| formula | system | functional | remark | quadrupole coupling constant C_Q of ¹¹⁵In [MHz] | asymmetry ηQ of the quadrupole coupling tensor |
|---|---|---|---|---|---|
| amorphous InGaZnO₄ cooled from the melt at 3 K/ps | In atom (with a share of the trapped electrons; neighbours O at 2.09, 2.18, 2.24 and 2.26 Å; nearest metal Zn at 2.82 Å; 4.88 Å from the defect) at interstitial H (charge -1; as a hydroxyl; nearest metals Ga at 2.4 Å, Ga at 2.5 Å, Zn at 2.5 Å, Ga at 2.8 Å and In at 2.8 Å) | LAK on r2SCAN geometries | such values missed their lab check, which had only other elements; a learned potential made the glass; the structure isn't a minimum in HSE06; metals trap two of the electrons, and in HSE06 such forms are almost never as stable as charge +1; includes a lasting rearrangement of the glass | 147 | 0.81 |